When an O atom (bonded to 1 Al at 1.82 Å and 2 Zr at 2.05 to 2.18 Å; 1.7 Å from the defect's centre; 1.3 Å into the amorphous ZrO2 from the interface) at an O vacancy (charge +1; spin moment 1 μB; 1.7 Å into the amorphous ZrO2 from the interface) in a stack of non-crystalline ZrO2 layer over a non-crystalline Al2O3 underlayer is calculated with PBEsol ΔSCF on HSE06 geometries (remark: atoms' shifts narrowly missed their lab check; one small model of the interface; the mean of any spin-split line; includes a wider rearrangement of the stack; the carrier is trapped on other atoms nearby), the O 1s BE shift vs. the same atom without the defect is -0.20 eV.

We ran LAK ΔSCF on r2SCAN geometries on an O atom (neighbours Ga at 1.85 Å (which has 4 O), In at 2.09 Å (6 O), In at 2.10 Å (6 O)) in amorphous oxide with a metal composition of In:Ga:Zn = 3:1:1 (non-defective cell, melt-quench realization 1) (remark: not checked against measurements; a learned potential made the glass) and found that its O 1s core-level binding energy shift relative to the O average in the defect-free film is -0.32 eV.

When an O atom (bonded to 1 H at 0.97 Å and 2 Hf at 2.18 to 2.25 Å; bonded to the added H; 1.2 Å into the amorphous HfO2 from the interface) at an O vacancy with added H (charge +3; 0.3 Å into the amorphous HfO2 from the interface) in a stack of non-crystalline HfO2 layer over a non-crystalline In3GaZn2O8 underlayer is calculated with HSE06 ΔSCF (remark: atoms' shifts narrowly missed their lab check; one small model of the interface; includes a wider rearrangement of the stack; atoms move off their sites; the passivant doesn't stay bonded at the defect; includes this model's interface dipole), the O 1s binding energy shift relative to the average inside the defect-free amorphous In3GaZn2O8 is 1.68 eV.

When H_{i} in monoclinic zirconium(IV) oxide [P21/c, no. 14] (charge +1, atom: O with 1 H at 0.98 Å, 3 Zr at 2.21 to 2.30 Å and 1 O at 2.61 Å, 1.0 Å from the defect) is calculated with PBEsol ΔSCF on r2SCAN geometries (remark: such values missed their lab check; r2SCAN's shift here is over 25% off that measured for like bonds), the O 1s binding energy shift with respect to the corresponding site in the pristine bulk is 2.23 eV and the O 1s XPS chemical shift vs. the mean of all oxygen sites in the defect-free crystal is 2.00 eV.

When an O atom (bonded to H and C) of intact adsorbed EtCOOH on Ir(111) (clean surface) (areal coverage of 0.98 per square nanometer) is calculated with RPBE ΔSCF on r2SCAN+rVV10 geometries (remark: not checked against measurements), the core-level O 1s binding-energy shift (relative to O bonded to H and C in gaseous EtCOOH, after adding the adsorbate-free surface's work function) is -1.49 eV.

When an O atom (bonded to C, and to Si of the surface) of intact adsorbed acetic acid on p(2×2) asymmetric-dimer phase of clean Si0.5Ge0.5(100) (areal coverage of 0.82 per square nanometer) is calculated with r2SCAN ΔSCF on r2SCAN+rVV10 geometries (remark: not checked against measurements; one random arrangement of the alloy; less sure, as electrons probably drifted into a level that the hole pulls down), the chemical shift ΔE_b of the oxygen 1s binding energy relative to oxygen bonded to carbon in AcOH vapour is 0.53 eV and the final-state contribution to the O 1s core-level shift relative to O bonded to C in gas-phase AcOH is -2.64 eV.

We ran r2SCAN ΔSCF on an O atom (of a hydroxyl; neighbours In at 2.21 Å (which has 6 O), In at 2.21 Å (5 O), In at 2.21 Å (6 O); H at 0.999 Å; 1.0 Å from the defect) at interstitial H (charge +1; as a hydroxyl; nearest metals Ga at 2.4 Å, In at 2.6 Å, In at 2.6 Å, Zn at 2.7 Å and In at 2.8 Å) in amorphous oxide with a metal composition of In:Ga:Zn = 3:1:2 (remark: a learned potential made the glass; without the cell's charged background, about 0.2 eV higher per unit of positive charge) and found that its O 1s core-level binding energy shift relative to the O average in the defect-free film is 1.23 eV.

When an O atom (bonded to 1 Si at 1.71 Å and 3 Hf at 2.27 to 2.33 Å; 2.0 Å into the amorphous HfO2 from the SiO2/HfO2 interface nearest the channel's upper face) in a stack of HfO2/SiO2 on Si0.75Ge0.25(001) strained to Si is calculated with r2SCAN ΔSCF on HSE06 geometries (remark: atoms' shifts narrowly missed their lab check; one small model of the interface; the alloy is an ordered stand-in; a final state kept from drawing electrons into an empty level; includes this model's interface dipole), the O 1s CLS (ref. mean BE inside a-SiO2 on the upper channel surface) is -0.29 eV.